Calculated properties

At the transition-state theory on r²SCAN+rVV10 level, a single Si adatom on Ag(100) (remark: this method missed its lab check on barriers; the prefactor is assumed, and may be tenfold off) shows a per-path rate constant for adatom exchange with a surface atom at 25 °C of 160000 s⁻¹, a per-path rate constant for adatom exchange with a surface atom at 100 °C of 5.2e+06 s⁻¹, a per-path rate constant for adatom exchange with a surface atom at 250 °C of 2.8e+08 s⁻¹ and a per-path rate constant for adatom exchange with a surface atom at 400 °C of 2.5e+09 s⁻¹.
At the scalar-relativistic CCSD(T) level, an isolated pair of neutral La and Pb atoms (lowest electronic state found, relative to the separate atoms) (remark: not checked against measurements; lacks spin-orbit coupling, which matters here) shows an interaction potential at an internuclear distance of 2.2 Å of 2.355 eV, an interaction potential at an internuclear distance of 2.4 Å of -0.188 eV and an interaction potential at an internuclear distance of 2.6 Å of -1.253 eV.
According to r²SCAN+rVV10, wurtzite ZnO with 8.33% Cd on the cation sublattice ((0001) film at -3% biaxial strain, one quasi-random Zn44Cd4O48 cell) (remark: not checked against measurements) has a thickness-extensional coupling factor squared, k_t² of 4.4 %.
At the PBE0-D3(BJ)//ωB97X-D3(BJ) level, the reaction NbCl₅(C₂H₄)(g) + e⁻ → NbCl₅(g) + C₂H₄⁺(g) + 2e⁻ (remark: not checked against measurements) shows a 0 K thermochemical limit for the reaction of 10.47 eV.
According to r²SCAN ΔSCF on HSE06 geometries, a Si atom (bonded to 4 O at 1.56 to 1.83 Å; 2.9 Å from the defect's centre; 3.4 Å into the amorphous SiO2 from the interface at the C face (000-1) of 4H-SiC) at an O vacancy (charge +2; 4.3 Å into the amorphous SiO2 from the interface at the C face (000-1) of 4H-SiC) in a stack of nitrided SiO₂ on the (0001) and (000-1) faces of 4H-SiC (remark: atoms' shifts narrowly missed their lab check; one small model of the interface; atoms move off their sites; a final state kept from drawing electrons into an empty level; the frozen core made Si's shifts 12% too large in test molecules; includes this model's interface dipole) has a ΔEB(Si 2p) relative to the mean EB inside the 4H-SiC without the defect of 4.90 eV.
According to RPBE on rescaled r²SCAN geometries, a freestanding 0.56-nm-diameter nanowire oriented along the [110] direction of platinum dialuminide [Fm3̄m] (6 atoms per repeat, as Al4Pt2, 300 K, current along the wire) (remark: not checked against measurements; partly reconstructed from the ideal cut; very sensitive to the Fermi level) has a ballistic conductance of 3.42 G₀, a Sharvin conductance per unit cross section GSh/A of 1.05 ×10¹⁵ S/m², a ratio of ballistic conductance per cross-sectional area to that of the bulk of 1.21 and a conductivity normalised by its bulk value at the same constant τ of 0.693.
According to harmonic transition-state theory on r²SCAN+rVV10//rev-vdW-DF2, the reaction Ru(CH2CHCH2)2(cod)* → Ru(CH2CHCH2)(CH2CHCH)(cod)* + H* on Ru(0001) precovered with 10.1 H per nm² (1.59 nm² cell, cod: 1,5-cyclooctadiene) (remark: the same calculation in rev-vdW-DF2 missed its lab check on clean surfaces' barriers; the search may have missed a lower arrangement of the layer; the barrier may be too low, as DFT didn't follow the whole path; any barrier to entering the layer is left out; may be too fast, as any rise to the separated fragments isn't counted) has a log10 of the unblocked reaction probability per gas-surface encounter at 300 °C (no blocking by the layer) of 0.0.
According to RPBE//rev-vdW-DF2, CH₃CH₂I(ad) → CH₂CH₂I(ad) + H(ad) on EtCp/Ir(111) (EtCp precoverage 1.9 × 10¹⁴ cm⁻²) (1.61 nm² cell) (remark: any barrier to entering the layer is left out; further bonds break past the saddle) has a TS energy vs. gas-phase reactant of 0.40 eV.